Formula	System	Method	Remark	298 K enthalpy referenced to the isolated reactants [kJ/mol]
the reactant complex of the gas-phase ligand exchange Ir(MeCp)(chd) + AlCl3 → Ir(chd)Cl + Al(MeCp)Cl2	singlet; chd: 1,3-cyclohexadiene	r²SCAN-D4//ωB97X-D3(BJ)	not checked against measurements	-72.9
oxidative-addition intermediate for Pt(PF3)3(g) + H2(g) → PtH2(PF3)3(g)	singlet state, old and new bonds both present	PW6B95-D3(BJ)//ωB97X-D3(BJ)	not checked against measurements	7.3
the reactant complex of the gas-phase reaction Mo(MeCp)(CO)(NO) + Si(OH)(NH2)3 → MoH(OSi(NH2)3)(MeCp)(CO)(NO)	singlet; second reactant: a molecular model of a silanol on nitride; surface modeled: silicon nitride	r²SCAN-D4//ωB97X-D3(BJ)	not checked against measurements	-162.9
reactant-complex minimum on the gas-phase potential energy surface for MoOF4 + Si(OH)(OSiH3)3 → MoO(OH)F3 + SiF(OSiH3)3	singlet; second reactant: a molecular model of a lone silanol; surface modeled: silica	PW6B95-D3(BJ)//ωB97X-D3(BJ)	not checked against measurements	-77.9
reactant complex of the gas-phase oxidative addition Rh(MeCp) + HCl → RhH(MeCp)Cl	triplet multiplicity	r²SCAN-D4//ωB97X-D3(BJ)	not checked against measurements	-67.2
precursor complex in the gas-phase ligand metathesis of BBr3 with SiH3N(CH3)2 giving BBr2N(CH3)2 and SiH3Br	2S+1 = 1	PBE0-D3(BJ)//ωB97X-D3(BJ)	not checked against measurements	-112.7
reactant complex of the gas-phase oxidative addition Ir(C2H4)Cp + NH3 → IrH(C2H4)(NH2)Cp	2S+1 = 1	ωB97M-V//ωB97X-D3(BJ)	not checked against measurements	-123.0
the reactant complex of the gas-phase reaction HfCl4 + Si(OH)(CH3)(OSiH3)2 → Hf(OSi(CH3)(OSiH3)2)Cl3 + HCl	singlet; second reactant: a molecular model of a silanol beside a methyl; surface modeled: a low-k organosilicate	PBE0-D3(BJ)//ωB97X-D3(BJ)	not checked against measurements	-83.7
the product complex of the gas-phase ligand exchange Ga(C2H5)3 + AlCl3 → Ga(C2H5)2Cl + Al(C2H5)Cl2	singlet	PW6B95-D3(BJ)//ωB97X-D3(BJ)	not checked against measurements	-152.6
an intermediate of the gas-phase ligand exchange RhCl(CO)2 + Al(C2H5)3 → Rh(C2H5)(CO)2 + Al(C2H5)2Cl	singlet, with both the old and the new bonds	PW6B95-D3(BJ)//ωB97X-D3(BJ)	not checked against measurements	-184.1
precursor complex in the gas-phase ligand metathesis of Rh(CH2CHCH2)3 with AlH3 giving RhH(CH2CHCH2)2 and AlH2(CH2CHCH2)	2S+1 = 1	PBE0-D3(BJ)//ωB97X-D3(BJ)	not checked against measurements	-65.6
the reactant complex of the gas-phase ligand exchange MoO2F2 + Al(C2H5)3 → MoO2(C2H5)F + Al(C2H5)2F	singlet	PW6B95-D3(BJ)//ωB97X-D3(BJ)	not checked against measurements	-63.4
the reactant complex of the gas-phase oxygen transfer MoCp2 + N2O → MoOCp2 + N2	triplet	PBE0-D3(BJ)//ωB97X-D3(BJ)	not checked against measurements	-11.2
the reactant complex of the gas-phase oxidative addition Rh(C2H4)(acac) + CH3CH2I → Rh(C2H4)(C2H5)(acac)I	singlet; acac: acetylacetonate	ωB97M-V//ωB97X-D3(BJ)	not checked against measurements	-101.4
precursor complex for the gas-phase IrF6 + SiCl2 → Ir(SiCl2F)F5 insertion	S = 3/2	PBE0-D3(BJ)//ωB97X-D3(BJ)	not checked against measurements; strong spin-orbit coupling is left out	-212.6
reactant complex of the gas-phase ligand exchange Ti(N(CH3)2)4 + Al(CH3)3 → Ti(N(CH3)2)3(CH3) + Al(N(CH3)2)(CH3)2	2S+1 = 1	PBE0-D3(BJ)//ωB97X-D3(BJ)	not checked against measurements	-95.0
product complex of the gas-phase reaction Ru(dmpd)2 + Si(NH2)4 → Ru(NHSi(NH2)3)(dmpd) + Hdmpd	singlet; second reactant: a molecular model of an amino group; surface modeled: silicon nitride; Hdmpd: 2,4-dimethyl-1,3-pentadiene, dmpd: 2,4-dimethylpentadienyl	r²SCAN-D4//ωB97X-D3(BJ)	not checked against measurements	54.1
intermediate of the gas-phase reaction HCl + Si(NH2)4 → NH3 + SiCl(NH2)3	singlet, whose only reacting bonds are the old Si-N and the new H-N; second reactant: a molecular model of an amino group; surface modeled: silicon nitride	PW6B95-D3(BJ)//ωB97X-D3(BJ)	not checked against measurements	-34.8
reactant complex of the gas-phase abstraction Mo((CH3)3CN)2(N(CH3)2)2 + H → Mo(CH3C(CH2)(CH3)N)((CH3)3CN)(N(CH3)2)2 + H2	spin multiplicity 2	r²SCAN-D4//ωB97X-D3(BJ)	not checked against measurements	-58.0
precursor complex in the gas-phase ligand metathesis of SiH2Cl2 with AlH3 giving SiH3Cl and AlH2Cl	2S+1 = 1	r²SCAN-D4//ωB97X-D3(BJ)	not checked against measurements	-35.8
the product complex of the gas-phase ligand exchange Al(CH3)2Cl + AlI3 → Al(CH3)ClI + Al(CH3)I2	singlet	PBE0-D3(BJ)//ωB97X-D3(BJ)	not checked against measurements	-132.4
precursor complex in the gas-phase ligand metathesis of TaF5 with Zn(C2H5)2 giving Ta(C2H5)F4 and Zn(C2H5)F	2S+1 = 1	ωB97M-V//ωB97X-D3(BJ)	not checked against measurements	-28.2
precursor complex in the gas-phase ligand metathesis of MoF6 with AlI3 giving MoF5I and AlFI2	2S+1 = 1	PW6B95-D3(BJ)//ωB97X-D3(BJ)	not checked against measurements	-41.8
the product complex of the gas-phase reaction Al(CH3)3 + Si(NH2)(OSiH3)3 → Al(CH3)2(NH2) + Si(CH3)(OSiH3)3	singlet; second reactant: a molecular model of an amino group on oxide; surface modeled: silicon oxynitride	PW6B95-D3(BJ)//ωB97X-D3(BJ)	not checked against measurements	-131.5